DFT results

1. tetragonal Ge<sub>2</sub>Si [No. 140]: MACE-MPA-0 (machine-learned potential) formation energy 0.4 eV per atom